{"compound": "ZrCo3Si2", "space_group": "P6/mmm, hexagonal", "method": "r2SCAN", "nearest neighbours (Co–Si) [Å]": 2.28, "nearest neighbours (Zr–Si) [Å]": 2.87}